Q: What does PET-OMAD-S (machine-learned potential) give for a sheet of InBiBr6 (remark: doubtful: the cell and its end members may not have kept one structure)?
A: The energy of mixing from BiBr3 and InBr3 as such sheets is 3.859 meV/atom.